Calculated properties

formula	symmetry	system	method	remark	result
Al$_2$GaSb$_3$	C222, #21	-	r²SCAN	without LO-TO splitting	top optical phonon 335 cm-1
Zr$_4$CN$_3$	Amm2, #38	-	vdW-DF3-opt1	-	volume 12 Å³/atom
PtMo$_2$W	P4/mmm, #123	-	DFT-LDA	-	bulk modulus 314 GPa
In$_2$CuAg$_3$	Pm, #6	-	vdW-DF3-opt1	-	energy of formation 0.0 eV/atom
Ni3In2Sn	P6/mmm	-	HSE	doubtful: it includes the strain energy of another functional's geometry	energy of formation -0.3 eV/atom
HfRb$_2$Br$_4$I$_2$	C2/m, #12	-	GGA-PBEsol	-	bulk modulus 10 GPa
Bi$_2$Sr$_3$O$_4$Te$_2$	R-3m, #166	-	DFT-LDA	doubtful: it includes the strain energy of another functional's geometry	energy of formation -1.9 eV/atom
rock-salt chromium monocarbide	-	-1.6% isotropic strain within the (110) plane	SOGGA	-	calculated band gap 0.0 eV